SevenNet-0 (machine-learned potential) run on As7 In8 Sb1 (No. 115), +3.6% biaxial strain in the (001) plane finished: strain energy = 12.37 meV/atom, mean in-plane stress (negative in compression) = 1.783 GPa
PET-OMAD-S (machine-learned potential) run on Al2 Mg6 Sr1 (No. 123), -0.75% biaxial strain in the (001) plane finished: strain energy = 0.283 meV/atom, mean in-plane stress (negative in compression) = -0.264 GPa
MACE-MPA-0 (machine-learned potential) run on Hf2ZrTiO8 (C2/m), +1% biaxial strain in the (001) plane finished: strain energy = 2.192 meV/atom, mean in-plane stress (negative in compression) = 2.825 GPa
PET-OMAD-S (machine-learned potential) run on MnP-type WP, +1.5% uniaxial strain along [010] finished: strain energy = 2.386 meV/atom, uniaxial tensile stress (negative in compression) = 3.534 GPa
r2SCAN+rVV10 run on Al1 Co5 Ga4 (No. 123), +1.5% uniaxial strain along [110] finished: strain energy = 2.356 meV/atom, uniaxial tensile stress (negative in compression) = 4.198 GPa
SevenNet-0 (machine-learned potential) run on B2 O6 Pt1 Sr1 (No. 148), -2.4% biaxial strain in the (0001) plane finished: strain energy = 8.714 meV/atom, mean in-plane stress (negative in compression) = -4.889 GPa
SevenNet-l3i5 (machine-learned potential) run on hexagonal CrSi2, -0.5% uniaxial strain along [0001] finished: strain energy = 0.211 meV/atom, uniaxial tensile stress (negative in compression) = -1.153 GPa
DFT (PBEsol) run on Ge1 O4 Si1 (No. 113), +1.6% biaxial strain in the (100) plane, other dimensions held finished: strain energy = 8.298 meV/atom, mean in-plane stress (negative in compression) = 9.970 GPa
r2SCAN meta-GGA run on Pt3In2 (P63/mmc), -3% uniaxial strain along [1-100] finished: strain energy = 11.70 meV/atom, uniaxial tensile stress (negative in compression) = -6.760 GPa
PET-OMat-S (machine-learned potential) run on H-phase Ti2AlN, +1.6% uniaxial strain along [0001], other dimensions held finished: strain energy = 3.060 meV/atom, uniaxial tensile stress (negative in compression) = 4.475 GPa
rigid-ion Morse (force field) run on Li4CrFe3O8 (P2/m), -2.4% biaxial strain in the (001) plane, other dimensions held finished: strain energy = 15.96 meV/atom, mean in-plane stress (negative in compression) = -13.09 GPa
rev-vdW-DF2 run on Br1 O1 Sb1 (No. 129), +4.5% biaxial strain in the (001) plane finished: strain energy = 34.69 meV/atom, mean in-plane stress (negative in compression) = 5.878 GPa
PET-OMat-S (machine-learned potential) run on La4 Pd1 Pt3 Si4 (No. 5), +2% biaxial strain in the (001) plane finished: strain energy = 6.804 meV/atom, mean in-plane stress (negative in compression) = 2.339 GPa
SevenNet-0 (machine-learned potential) run on O4 W1 Zn1 (No. 13), +2% uniaxial strain along [001] finished: strain energy = 2.291 meV/atom, uniaxial tensile stress (negative in compression) = 3.193 GPa
MACE-MPA-0 (machine-learned potential) run on F6 Fe1 Ga1 Rb1 (No. 149), +3.6% shear strain between [0001] and [1-100] finished: strain energy = 0.806 meV/atom, shear stress τ = 0.406 GPa
MACE-MPA-0 (machine-learned potential) run on RhCo6Pt (P4/mmm), -3% biaxial strain in the (100) plane finished: strain energy = 24.29 meV/atom, mean in-plane stress (negative in compression) = -11.16 GPa
HSE06 hybrid DFT run on tetragonal U3Si, +1.6% biaxial strain in the (100) plane finished: strain energy = 10.23 meV/atom, mean in-plane stress (negative in compression) = 5.291 GPa
MACE-MPA-0 (machine-learned potential) run on Sn3Ge2Si (P3m1), +0.75% biaxial strain in the (0001) plane finished: strain energy = 0.801 meV/atom, mean in-plane stress (negative in compression) = 0.586 GPa
vdW-DF3-opt1 run on Bi2 Sb1 Te3 (No. 164), -4.5% uniaxial strain along [0001] (remark: doubtful) finished: strain energy = 8.331 meV/atom
MACE-MPA-0 (machine-learned potential) run on trirutile MgTa2O6, -1.5% biaxial strain in the (001) plane finished: strain energy = 5.500 meV/atom, mean in-plane stress (negative in compression) = -5.088 GPa
r2SCAN+rVV10 run on Cr1 F6 (No. 148), +1.5% biaxial strain in the (11-20) plane, other dimensions held finished: strain energy = -0.286 meV/atom, mean in-plane stress (negative in compression) = 0.639 GPa
DFT (PBEsol) run on Cl6 Sn1 Tl2 (No. 225), -1.5% biaxial strain in the (001) plane finished: strain energy = 1.275 meV/atom, mean in-plane stress (negative in compression) = -0.464 GPa
PET-OMAD-S (machine-learned potential) run on C2 Cr3 (No. 127), +0.5% biaxial strain in the (110) plane finished: strain energy = 0.666 meV/atom, mean in-plane stress (negative in compression) = 2.581 GPa
r2SCAN meta-GGA run on Au4 Ti1 (No. 87), +1% biaxial strain in the (001) plane finished: strain energy = 0.862 meV/atom, mean in-plane stress (negative in compression) = 0.855 GPa
GFN1-xTB (tight binding) run on Pd7 V1 (No. 139), +3% biaxial strain in the (110) plane finished: strain energy = 15.89 meV/atom, mean in-plane stress (negative in compression) = 5.516 GPa
DFT (PBEsol) run on Hf4 N8 Sn1 Zr1 (No. 38), +2.4% uniaxial strain along [010] finished: strain energy = 10.68 meV/atom, uniaxial tensile stress (negative in compression) = 11.97 GPa
DFT-LDA run on GeSnTe2 (P4/mmm), +1.5% shear strain between [001] and [110] finished: strain energy = 0.444 meV/atom, shear stress τ = 0.343 GPa
PET-OMat-S (machine-learned potential) run on B2 Co3 Sm1 (No. 191), -1.2% uniaxial strain along [0001] finished: strain energy = 0.625 meV/atom, uniaxial tensile stress (negative in compression) = -1.549 GPa
MACE-MPA-0 (machine-learned potential) run on Sc3AlO (Pm-3m), +3% biaxial strain in the (111) plane, other dimensions held finished: strain energy = 20.24 meV/atom, mean in-plane stress (negative in compression) = 5.983 GPa
DFT (PBEsol) run on corundum-type V2O3, +3.38% shear strain between [0001] and [11-20] (remark: doubtful) finished: strain energy = 5.570 meV/atom, shear stress τ = 5.544 GPa
PET-OMat-S (machine-learned potential) run on Ge1 Pd1 Ti1 (No. 189), -1% uniaxial strain along [1-100] finished: strain energy = 0.587 meV/atom, uniaxial tensile stress (negative in compression) = -1.201 GPa
rev-vdW-DF2 run on Ge1 S7 Sb4 (No. 164), +0.75% biaxial strain in the (0001) plane finished: strain energy = 0.802 meV/atom, mean in-plane stress (negative in compression) = 0.784 GPa